r²SCAN+rVV10 predicts that a sheet of NiTa2Se6 in C2/m (1 layer) (remark: doubtful: it includes the strain energy of another functional's geometry) has a formation energy per atom of -0.7 eV/atom. TPSSh predicts that Fe substituting for Ge (6-fold site) in post-titanite CaGe₂O₅ (1 in every 8 substituted) (remark: doubtful: the run may have ended in a false, metastable or unconverged electronic or spin state) has a total magnetic moment per cell of 2 μB and a largest local spin magnetic moment μ_spin of 1.853 μB. optPBE-vdW gives Mo substituting for V (site 1 of 2) in TaNbV2O6 in R3 (1 in 8) (remark: doubtful: it includes the strain energy of another functional's geometry) a substitution energy E_sub of 1.6 eV. PBEsol+SOC predicts that cubic MnCu₂Ga in Fm3̄m, #225 has a net spin moment of 0.9 μ_B/atom. PET-OMat-S (machine-learned potential) gives the (101) tetragonal BaCo₂N₂ surface in I4/mcm, #140 (10.0-Å-thick slab) a surface energy σ of 0.8 J/m². GGA-PBEsol gives Ag substituting for Mg in rhombohedral Li₂CaMgCl₆ in R3, #146 (1 in every 4 substituted) a substitution energy E_sub of 5.0 eV. GGA-PBEsol gives a (100) surface slab of Sc₃SiN (around 9 Å in thickness, indices relative to the ordered structure's axes) a unit-cell parameter a of 4.337 Å, a lattice parameter b of 6.050 Å, an average nearest-neighbor distance of 2.250 Å and a distance between the outermost atomic planes of 8.323 Å. WC gives the (100) monoclinic ordered InCl₀.₆I₀.₄ surface in C2/m, #12 (6.3-Å-thick slab) an ionization potential of 4.7 eV. GGA-PBEsol predicts that cubic V₁₂AlSn₃ in Fm3̄, #202 has a cell volume per atom of 14 A^3/atom. r2SCAN meta-GGA gives orthorhombic CdSiPAs in I2₁2₁2₁, #24 a compression modulus of 76 GPa. vdW-DF2 gives tetragonal Cs₂VF₄ in I4/mmm, #139 (remark: not the ground state) a largest local spin magnetic moment μ_spin of 2.646 μB. DFT-LDA gives In7Sn3 in P63mc an electronic DOS in a window of about ±0.4 eV centered on the Fermi energy of 0.518 states/eV per atom.